Calculations on the Pt-Ag-Pb compound PtAgPb (Imma) (shear strain of +2.25% between the [010] and [100] directions) with PBE yield a N(E) within ~0.2 eV of EF of 0.656 states/eV per atom, a strain energy of 0.457 meV per atom and a shearing stress of 0.313 GPa.